Calculated properties

[r2SCAN+rVV10] (0001) LaF3 surface, top La atom (originally bonded to 9 F) carrying 2 C2H5 (the surface has 2 F fewer), 1.33 nm² surface cell (remark: a state may be metastable): Bader charge of the La atom = 2.30 e, total Bader charge of the ligands = -1.26 e, outward displacement of the La atom = 0.01 Å, length of the La atom's shortest bond to the surface = 2.35 Å, number of the La atom's remaining bonds to the surface = 7